Relaxed structures from a DFT study of an ordered monolayer of the silanetriol C12H28O3Si (O-H* + R-Si(OH)3 → O-Si(OH)2R* + H2O, R = dodecyl) on hydroxylated monoclinic ZrO2(-111), with 4.5 bridging OH per nm²

They can include metastable forms, forms that only their symmetry keeps from distorting, and reference structures, such as a clean host or a free molecule. Many lattices were held, and may come from another functional. Learned potentials proposed many of the starting structures, and made any amorphous part.

A slab (24 C, 56 H, 30 O, 2 Si and 12 Zr atoms), relaxed in rev-vdW-DF2 with the first 15 atoms held:
124
Lattice="6.3199 3.705 0 -5.6504 3.705 0 0 0 48" pbc="T T F"
H 0.136 2.003 1
H 1.789 6.415 1.13
O -0.314 2.756 1.398
O -4.024 3.33 1.663
O 5.015 4.129 2.314
Zr -2.287 2.354 2.646
O -1.501 4.382 2.629
O 2.496 4.404 2.561
Zr 3.741 2.632 3.045
Zr 0.575 3.813 3.099
O 1.75 2.014 3.176
Zr 0.501 0.401 3.404
O 0.239 5.845 3.742
O -0.659 2.231 4.025
O -3.4 3.07 4.239
O 3.788 2.995 4.995
O 1.026 3.886 5.33
O 0.242 0.314 5.555
Zr -0.108 5.742 5.866
O -1.401 4.164 6.1
Zr -0.267 2.327 6.189
Zr -3.353 3.541 6.277
O -2.239 1.728 6.414
Zr 2.793 3.843 6.598
O 1.799 1.854 6.904
O 1.633 5.688 7.111
O 4.568 2.954 7.464
O -0.249 2.67 8.25
O -3.054 3.594 8.502
O 2.46 3.754 8.709
Zr 1.493 1.732 9.069
Zr 2.004 5.746 9.283
O 0.232 0.152 9.5
Zr 4.52 3.265 9.498
O 0.074 5.175 9.625
Zr -1.254 3.614 9.848
O -2.298 1.627 10.039
O -2.353 5.414 10.075
O 0.671 2.611 10.855
O 2.072 5.705 11.518
O 4.269 3.742 11.726
O -1.909 3.273 11.768
Si -2.588 1.746 11.927
H 1.679 6.487 12.015
H 3.742 3.062 12.273
H -0.49 0.4 12.394
Si 1.025 2.173 12.434
H -2.609 4.785 12.41
O 0.444 0.614 12.655
O 2.653 1.945 12.736
H -0.586 3.724 13.33
H 1.013 4.412 13.258
C 0.459 3.517 13.601
C 3.722 5.245 13.817
H -1.548 1.402 14.144
H 3.22 4.292 14.074
H -2.75 3.643 14.309
H 2.035 6.506 14.318
C -3.223 2.688 14.598
C 0.554 3.426 15.135
H -1.148 4.733 15.363
H 0.398 5.57 15.362
H 0.054 2.511 15.504
H 1.608 3.352 15.465
C -0.113 4.669 15.752
C -3.148 2.569 16.118
H -2.092 2.506 16.445
H -4.871 3.827 16.379
H -3.344 4.696 16.362
H 2.689 5.337 16.455
C -3.828 3.778 16.749
H 3.731 2.313 17.314
H 5.248 3.206 17.294
C -0.163 4.758 17.281
H -0.667 3.864 17.696
H 0.864 4.749 17.697
C -0.898 6.026 17.74
H 1.571 2.262 18.339
C -3.842 3.824 18.271
H 0.054 1.369 18.355
H -4.331 2.916 18.672
H -2.806 3.81 18.661
C 1.082 1.367 18.768
H 2.879 3.761 19.2
H 4.389 4.669 19.171
C -0.998 6.223 19.255
C 3.895 3.796 19.639
H -1.498 5.348 19.712
H 0.018 6.251 19.696
C 1.011 1.507 20.284
H -0.76 2.744 20.282
H 0.749 3.651 20.271
H 0.524 0.613 20.716
H 2.036 1.523 20.704
C 0.259 2.765 20.716
H -2.81 2.47 21.054
C 3.781 4.027 21.148
H 2.003 5.261 21.069
C 3.015 5.3 21.518
H 3.29 3.154 21.618
H 4.795 4.071 21.59
C 0.159 2.949 22.229
H -1.614 4.187 22.183
H -0.104 5.095 22.168
C -0.598 4.217 22.624
H -0.335 2.067 22.678
H 1.177 2.978 22.663
H -3.695 3.97 22.919
H 1.117 6.768 22.927
C 2.887 5.531 23.026
C -4.197 3.103 23.385
H -2.424 1.864 23.48
H 2.386 4.661 23.491
H 3.149 1.96 24.121
H 4.666 2.885 24.095
C -0.707 4.424 24.134
C -1.471 5.692 24.512
H -1.196 3.542 24.586
H 0.31 4.455 24.567
C -4.33 3.338 24.889
H 0.768 0.562 25.105
H -3.341 3.42 25.368
H 1.454 6.214 25.378
H -1.533 5.822 25.604

A slab (24 C, 56 H, 30 O, 2 Si and 12 Zr atoms), relaxed in rev-vdW-DF2 with the first 15 atoms held:
124
Lattice="6.3199 3.705 0 -5.6504 3.705 0 0 0 48" pbc="T T F"
H 0.136 2.003 1
H 1.789 6.415 1.13
O -0.314 2.756 1.398
O -4.024 3.33 1.663
O 5.015 4.129 2.314
Zr -2.287 2.354 2.646
O -1.501 4.382 2.629
O 2.496 4.404 2.561
Zr 3.741 2.632 3.045
Zr 0.575 3.813 3.099
O 1.75 2.014 3.176
Zr 0.501 0.401 3.404
O 0.239 5.845 3.742
O -0.659 2.231 4.025
O -3.4 3.07 4.239
O 3.791 2.994 4.999
O 1.03 3.896 5.327
O 0.238 0.306 5.555
Zr -0.106 5.74 5.866
O -1.401 4.166 6.086
Zr -0.269 2.327 6.185
Zr -3.352 3.543 6.273
O -2.239 1.727 6.41
Zr 2.789 3.839 6.603
O 1.797 1.854 6.876
O 1.638 5.686 7.121
O 4.567 2.945 7.482
O -0.223 2.703 8.231
O -3.067 3.647 8.482
O 2.412 3.703 8.702
Zr 1.504 1.733 9.057
Zr 2.018 5.728 9.265
O 0.239 0.14 9.534
Zr 4.514 3.282 9.489
O 0.074 5.146 9.65
O -2.274 1.618 9.734
Zr -1.276 3.566 9.834
O -2.355 5.406 10.133
O 0.637 2.608 10.854
O 2.044 5.732 11.589
O -1.906 3.156 11.814
O 4.113 3.961 11.851
H 1.603 6.559 11.969
Si -2.739 1.839 12.277
H 3.587 3.213 12.311
H -0.563 0.45 12.413
Si 0.963 2.178 12.416
H -2.623 4.882 12.365
O 0.38 0.617 12.675
O 2.599 1.987 12.75
H 0.932 4.385 13.406
H -0.643 3.647 13.541
C 0.426 3.44 13.686
C 3.542 5.403 14.135
H -1.728 1.485 14.423
H 2.989 4.486 14.407
H -4.362 3.061 14.744
H -2.778 3.815 14.653
C -3.292 2.884 14.956
C 0.693 3.122 15.166
H 1.772 2.955 15.345
H 0.199 2.172 15.446
H 0.679 5.194 15.787
H -0.893 4.408 15.873
C 0.183 4.247 16.075
C -3.095 2.661 16.454
H -2.018 2.511 16.662
H 2.732 5.421 16.752
H -3.132 4.75 17.02
H -4.703 3.952 17.103
C -3.625 3.803 17.314
C 0.383 4.003 17.571
H 1.461 3.855 17.784
H -0.11 3.054 17.861
H 0.335 6.09 18.148
H -1.231 5.288 18.224
C -0.156 5.143 18.44
C -3.426 3.56 18.807
H -2.349 3.423 19.016
H -3.908 2.605 19.091
H 2.157 1.935 19.403
H 0.596 1.116 19.467
C -3.976 4.682 19.682
C 0.03 4.916 19.942
H -0.453 3.961 20.231
H 1.107 4.78 20.164
H 5.608 3.295 20.526
H 4.048 2.479 20.585
C -0.528 6.047 20.808
C -3.782 4.427 21.173
H -4.254 3.464 21.445
H -2.704 4.301 21.387
H 0.221 1.957 21.837
H 1.772 2.796 21.792
C 1.3 1.829 22.057
C -0.35 5.809 22.309
H 0.728 5.682 22.536
H -0.825 4.848 22.588
H 5.205 4.184 22.908
H 3.653 3.35 22.956
C 4.729 3.223 23.182
C 1.489 1.557 23.546
H -4.617 4.286 23.8
H -3.082 5.149 23.763
H -0.18 2.752 24.227
H 1.356 3.617 24.205
C 0.9 2.638 24.449
C 4.904 2.977 24.681
H 0.332 6.57 24.911
H -1.208 5.712 24.951
H -1.54 1.342 25.294
H 3.239 4.197 25.318
C 4.311 4.082 25.557
C 1.088 2.339 25.936
H 0.656 1.347 26.159
H 2.167 2.249 26.151
H -0.625 3.47 26.674
H 0.896 4.388 26.663
C 0.462 3.391 26.849
C 4.476 3.819 27.054
H 3.989 2.876 27.35
H 5.541 3.736 27.33
H 4.036 4.628 27.659
H 0.614 3.15 27.912

A slab (24 C, 56 H, 30 O, 2 Si and 12 Zr atoms), relaxed in rev-vdW-DF2 with the first 15 atoms held:
124
Lattice="6.3199 3.705 0 -5.6504 3.705 0 0 0 48" pbc="T T F"
H 0.136 2.003 1
H 1.789 6.415 1.13
O -0.314 2.756 1.398
O -4.024 3.33 1.663
O 5.015 4.129 2.314
Zr -2.287 2.354 2.646
O -1.501 4.382 2.629
O 2.496 4.404 2.56
Zr 3.741 2.632 3.045
Zr 0.575 3.813 3.099
O 1.75 2.014 3.176
Zr 0.501 0.401 3.404
O 0.239 5.845 3.742
O -0.659 2.231 4.025
O -3.4 3.07 4.239
O 3.791 2.991 4.996
O 1.028 3.893 5.326
O 0.238 0.307 5.554
Zr -0.096 5.736 5.855
O -1.399 4.164 6.092
Zr -0.273 2.325 6.194
Zr -3.352 3.539 6.282
O -2.24 1.724 6.412
Zr 2.773 3.852 6.589
O 1.8 1.847 6.883
O 1.639 5.698 7.124
O 4.563 2.947 7.454
O -0.239 2.684 8.234
O -3.038 3.636 8.526
O 2.419 3.715 8.674
Zr 1.504 1.746 9.049
Zr 2.044 5.727 9.323
Zr 4.543 3.282 9.416
O 0.238 0.158 9.472
O 0.082 5.161 9.646
O -2.277 1.551 9.854
Zr -1.261 3.556 9.886
O -2.349 5.452 10.181
O 0.618 2.695 10.785
O 2.035 6.09 11.578
H 2.964 1.836 11.807
O -1.777 3.238 11.861
H 1.465 6.873 11.896
Si 0.85 2.351 12.393
O 2.501 2.202 12.617
Si -2.896 2.302 12.568
O 3.931 4.422 12.589
H -0.769 0.722 12.689
O 0.231 0.82 12.664
H 3.329 3.625 12.743
H 0.853 4.554 13.471
C 0.448 3.565 13.759
H -0.634 3.717 13.87
C -3.354 2.905 14.276
H -3.168 3.994 14.258
H 1.872 6.512 14.406
H 2.169 3.018 14.988
C 1.07 3.088 15.086
H 0.731 2.055 15.303
H -1.551 2.269 15.349
C -2.645 2.286 15.492
H 3.376 4.934 15.614
H 1.089 5.001 16.106
C 0.73 3.971 16.286
H -0.368 4.051 16.39
H -2.653 4.125 16.62
C -2.978 3.075 16.761
H -4.08 3.125 16.875
H 2.432 3.36 17.476
C 1.331 3.431 17.584
H 0.983 2.389 17.738
H -1.265 2.473 17.943
C -2.365 2.527 18.048
H 3.618 5.191 18.21
H 1.35 5.299 18.677
C 0.991 4.263 18.818
H -0.108 4.341 18.916
H -2.368 4.415 19.107
C -2.72 3.376 19.269
H -3.823 3.45 19.355
H 2.675 3.619 20.019
C 1.573 3.693 20.111
H 1.217 2.653 20.246
H -1.048 2.778 20.506
C -2.149 2.845 20.582
H -2.5 1.809 20.744
H 1.587 5.551 21.222
C 1.218 4.516 21.349
H 0.118 4.602 21.426
H -2.159 4.737 21.636
C -2.525 3.703 21.789
H -3.629 3.787 21.85
H 2.872 3.845 22.576
C 1.77 3.934 22.649
H 1.397 2.897 22.774
H -0.886 3.089 23.063
C -1.988 3.164 23.115
H -2.351 2.13 23.265
H 1.784 5.787 23.77
C 1.404 4.755 23.886
H 0.304 4.849 23.951
H -2.012 5.057 24.164
C -2.386 4.024 24.313
H -3.491 4.113 24.349
H 3.042 4.065 25.122
C 1.939 4.158 25.187
H 1.56 3.122 25.296
H -0.778 3.407 25.625
C -1.881 3.492 25.653
H -2.253 2.462 25.805
H 1.947 5.997 26.324
C 1.571 4.964 26.432
H 0.473 5.053 26.499
H -1.907 5.392 26.677
C -2.297 4.369 26.834
H -3.399 4.468 26.839
C 2.118 4.345 27.718
H 3.219 4.269 27.684
H 1.726 3.325 27.864
H -0.726 3.749 28.216
C -1.824 3.837 28.186
H -2.241 2.838 28.386
H 1.849 4.939 28.605
H -2.127 4.5 29.011

A slab (4 H, 26 O and 12 Zr atoms), relaxed in rev-vdW-DF2 with the first 15 atoms held:
42
Lattice="6.3199 3.705 0 -5.6504 3.705 0 0 0 48" pbc="T T F"
H 0.136 2.003 1
H 1.789 6.415 1.13
O -0.314 2.756 1.398
O -4.024 3.33 1.663
O 5.015 4.129 2.314
Zr -2.287 2.354 2.646
O -1.501 4.382 2.629
O 2.496 4.404 2.561
Zr 3.741 2.632 3.045
Zr 0.575 3.813 3.099
O 1.75 2.014 3.176
Zr 0.501 0.401 3.404
O 0.239 5.845 3.742
O -0.659 2.231 4.025
O -3.4 3.07 4.239
O 3.789 2.966 5
O 1.023 3.896 5.333
O 0.235 0.302 5.552
Zr -0.104 5.738 5.856
O -1.397 4.165 6.113
Zr -0.278 2.317 6.216
Zr -3.349 3.551 6.277
O -2.257 1.722 6.404
Zr 2.776 3.833 6.58
O 1.793 1.842 6.884
O 1.636 5.7 7.125
O 4.591 2.969 7.474
O -0.281 2.618 8.252
O -3.069 3.631 8.525
O 2.401 3.708 8.636
Zr 1.474 1.733 9.095
Zr 2.016 5.708 9.229
Zr 4.52 3.3 9.452
O -5.394 3.816 9.622
O 0.084 5.162 9.698
Zr -1.325 3.597 9.947
O 3.898 5.243 10.026
O -2.37 5.52 10.165
O 0.501 2.659 10.73
H 0.437 2.417 11.67
O -1.826 3.467 11.895
H -2.083 4.295 12.337

A slab (12 C, 30 H, 28 O, 1 Si and 12 Zr atoms), relaxed in rev-vdW-DF2 with the first 15 atoms held:
83
Lattice="6.3199 3.705 0 -5.6504 3.705 0 0 0 48" pbc="T T F"
H 0.136 2.003 1
H 1.789 6.415 1.13
O -0.314 2.756 1.398
O -4.024 3.33 1.663
O 5.015 4.129 2.314
Zr -2.287 2.354 2.646
O -1.501 4.382 2.629
O 2.496 4.404 2.561
Zr 3.741 2.632 3.045
Zr 0.575 3.813 3.099
O 1.75 2.014 3.176
Zr 0.501 0.401 3.404
O 0.239 5.845 3.742
O -0.659 2.231 4.025
O -3.4 3.07 4.239
O 3.804 3.021 4.993
O 1.035 3.9 5.321
O 0.238 0.31 5.555
Zr -0.098 5.742 5.864
O -1.409 4.168 6.027
Zr -0.268 2.337 6.187
Zr -3.35 3.553 6.273
O -2.222 1.728 6.456
Zr 2.781 3.848 6.591
O 1.798 1.861 6.873
O 1.652 5.695 7.112
O 4.526 2.876 7.482
O -0.186 2.856 8.201
O -2.992 3.678 8.494
O 2.433 3.746 8.696
Zr 1.529 1.775 9.052
O 0.225 0.174 9.193
Zr 2.067 5.763 9.28
Zr 4.559 3.327 9.451
O -2.249 1.606 9.848
Zr -1.266 3.646 9.805
O 0.149 5.205 9.814
O -2.344 5.486 10.177
O 0.48 2.454 10.756
O -4.069 2.755 11.399
H -3.138 2.95 11.79
H -4.799 3.284 11.805
O -1.599 3.209 11.947
O -0.754 0.505 12.088
Si -0.348 2.174 12.142
H 1.707 4.151 12.682
H 5.073 3.852 12.851
H 1.574 1.762 13.583
C 0.722 2.47 13.642
C 1.245 3.916 13.658
H -3.166 2.203 13.785
H 0.389 4.613 13.753
H 0.187 2.236 14.582
H 3.135 3.539 14.647
H -1.764 4.01 14.788
C 2.257 4.208 14.768
C 2.712 5.667 14.767
H 1.824 6.324 14.866
H -1.704 1.675 15.756
C -2.172 3.791 15.795
H 1.82 3.95 15.753
H -0.279 5.857 15.823
C -2.598 2.323 15.855
H -3.068 4.434 15.903
H -0.253 3.524 16.756
C -0.72 5.636 16.815
H 0.442 0.307 16.869
H -3.021 2.097 16.853
H 4.036 2.577 16.901
C -1.146 4.169 16.863
H 1.175 5.365 17.824
C 0.035 0.069 17.872
H 1.903 2.152 17.878
H -1.561 3.945 17.865
C 0.279 6.011 17.91
H -0.857 0.712 17.997
H -3.692 3.485 18.809
C 1.502 1.899 18.874
C -4.576 4.137 18.933
H -0.165 5.785 18.899
H 0.648 2.569 19.064
H 2.282 2.128 19.617
H -4.984 3.908 19.934

A slab (12 C, 30 H, 28 O, 1 Si and 12 Zr atoms), relaxed in rev-vdW-DF2 with the first 15 atoms held:
83
Lattice="6.3199 3.705 0 -5.6504 3.705 0 0 0 48" pbc="T T F"
H 0.136 2.003 1
H 1.789 6.415 1.13
O -0.314 2.756 1.398
O -4.024 3.33 1.663
O 5.015 4.129 2.314
Zr -2.287 2.354 2.646
O -1.501 4.382 2.629
O 2.496 4.404 2.561
Zr 3.741 2.632 3.045
Zr 0.575 3.813 3.099
O 1.75 2.014 3.176
Zr 0.501 0.401 3.404
O 0.239 5.845 3.742
O -0.659 2.231 4.025
O -3.4 3.07 4.239
O 3.803 3.02 4.994
O 1.035 3.899 5.322
O 0.237 0.309 5.555
Zr -0.101 5.742 5.867
O -1.41 4.168 6.026
Zr -0.269 2.337 6.186
Zr -3.35 3.553 6.269
O -2.223 1.729 6.456
Zr 2.786 3.843 6.594
O 1.794 1.861 6.873
O 1.654 5.692 7.109
O 4.526 2.873 7.488
O -0.186 2.855 8.202
O -2.997 3.693 8.491
O 2.425 3.736 8.702
Zr 1.523 1.775 9.053
O 0.227 0.166 9.183
Zr 2.056 5.757 9.261
Zr 4.554 3.331 9.471
O -2.254 1.623 9.785
Zr -1.278 3.65 9.794
O 0.139 5.191 9.802
O -2.354 5.485 10.193
O 0.449 2.408 10.782
O 2.209 6.332 11.426
H -3.174 2.867 11.796
O 5.378 4.062 11.826
H 1.469 6.872 11.788
O -1.671 3.133 11.924
Si -0.482 2.021 12.069
H 4.875 3.659 12.561
H 1.681 4.466 13.198
H 1.361 1.539 13.621
C 0.348 1.971 13.739
H -3.312 3.037 14.205
H -0.219 1.226 14.333
H -0.513 3.878 14.314
C 1.621 4.18 14.265
C 0.4 3.293 14.522
H 2.543 3.607 14.495
H 0.686 6.041 14.848
C -3.517 2.603 15.202
C 1.556 5.425 15.157
H -2.328 5.115 15.253
H -2.633 1.983 15.449
H 0.375 3.069 15.605
H -4.591 4.285 16.037
C -3.659 3.725 16.237
H 1.324 5.098 16.191
H 4.381 3.472 16.256
C -2.485 4.701 16.27
H -1.558 4.153 16.517
H 2.085 2.729 17.001
H -0.923 1.884 17.175
H -3.792 3.276 17.24
C 2.994 2.151 17.257
C 4.203 3.086 17.28
H -0.542 6.209 17.541
H 3.15 4.835 18
C -1.046 1.501 18.206
C 4.068 4.265 18.243
H 2.821 1.748 18.274
H -0.128 0.923 18.423
H -2.062 3.268 18.985
H -0.287 3.349 19.098
C -1.154 2.673 19.179
H 3.928 3.885 19.273
H -1.207 2.319 20.222

A slab (12 C, 30 H, 28 O, 1 Si and 12 Zr atoms), relaxed in rev-vdW-DF2 with the first 15 atoms held:
83
Lattice="6.3199 3.705 0 -5.6504 3.705 0 0 0 48" pbc="T T F"
H 0.136 2.003 1
H 1.789 6.415 1.13
O -0.314 2.756 1.398
O -4.024 3.33 1.663
O 5.015 4.129 2.314
Zr -2.287 2.354 2.646
O -1.501 4.382 2.629
O 2.496 4.404 2.561
Zr 3.741 2.632 3.045
Zr 0.575 3.813 3.099
O 1.75 2.014 3.176
Zr 0.501 0.401 3.404
O 0.239 5.845 3.742
O -0.659 2.231 4.025
O -3.4 3.07 4.239
O 3.784 2.995 4.996
O 1.026 3.877 5.325
O 0.248 0.317 5.552
Zr -0.105 5.739 5.868
O -1.404 4.169 6.104
Zr -0.265 2.325 6.174
Zr -3.358 3.533 6.282
O -2.238 1.731 6.398
Zr 2.792 3.853 6.601
O 1.795 1.853 6.935
O 1.637 5.681 7.097
O 4.577 2.979 7.46
O -0.278 2.675 8.225
O -3.043 3.583 8.52
O 2.492 3.757 8.723
Zr 1.487 1.747 9.087
Zr 1.996 5.742 9.353
O 0.245 0.167 9.516
Zr 4.532 3.255 9.489
O 0.018 5.177 9.487
Zr -1.269 3.607 9.796
O -2.218 1.645 10.097
O -2.377 5.412 10.182
O 0.544 2.784 10.728
H 1.072 3.513 11.146
O 2.012 5.211 11.352
O 4.549 3.747 11.729
O -2.023 3.104 11.937
Si 3.583 5.208 11.899
H 4.598 3.144 12.492
H -2.136 3.64 12.742
H 2.257 3.121 12.953
H 1.207 4.204 13.831
C 3.268 4.893 13.763
C 2.218 3.757 13.86
H 1.226 1.264 13.986
H 4.206 4.601 14.274
H 2.901 5.79 14.295
C 1.222 1.734 14.991
H 3.314 2.309 15.041
C 2.32 2.801 15.049
H 0.815 6.588 15.002
H 0.234 2.23 15.075
H -3.352 3.818 15.939
H 2.265 3.354 16.006
H -0.205 4.458 16.024
C 0.857 7.047 16.011
H 5.546 3.876 16.142
C -4.315 4.352 16.057
H 1.938 5.418 16.931
C -0.171 4.934 17.024
H 1.371 1.113 17.061
H -1.284 2.398 17.051
H -1.135 5.466 17.141
C 0.974 5.945 17.064
H 0.896 3.311 17.981
H 3.996 3.978 18.041
C -1.217 2.845 18.063
C -0.065 3.849 18.097
H 1.018 6.406 18.07
H -2.173 3.38 18.22
H -0.126 1.201 18.94
C 4.082 4.428 19.045
C -1.085 1.727 19.097
H -0.025 4.327 19.095
H 3.12 4.916 19.27
H 4.221 3.608 19.767
H -1.026 2.171 20.108
